- tetragonal RuRhPt$_{2}$Al$_{4}$(110) in P4mm, thickness t = 10.9 Å: AM05 (remark: doubtful: it includes the strain energy of another functional's geometry) surface energy 1.84 J/m2
- Ba2RhNi in R3m, (11-20) surface, 4.2 Å film: PBEsol surface energy 0.70 J/m2
- tetragonal MoCo$_{3}$Al$_{2}$(101) in P4/mmm, thickness t = 5.2 Å: HSE06 (remark: doubtful: it includes the strain energy of another functional's geometry) surface energy 3.03 J/m2
- YRhGa in Pnma, (010) surface, 6.4 Å film: r²SCAN+SOC (remark: doubtful: it includes the strain energy of another functional's geometry) surface energy 1.43 J/m2
- rhombohedral Nb$_{3}$WC$_{4}$(11$\bar{2}$0) in R$\bar{3}$m, thickness t = 4.7 Å: r²SCAN+SOC (remark: doubtful: it includes the strain energy of another functional's geometry) surface energy 3.09 J/m2
- tetragonal LaYBi(100) in I4/mmm, thickness t = 8.9 Å: PBEsol surface energy 0.97 J/m2
- orthorhombic LaNi$_{2}$Al$_{5}$(010) in Immm, thickness t = 10.5 Å: PBEsol surface energy 1.71 J/m2
- Zr2InN in Cmcm, (001) surface, 6.9 Å film: HSEsol (remark: doubtful: it includes the strain energy of another functional's geometry) surface energy 1.47 J/m2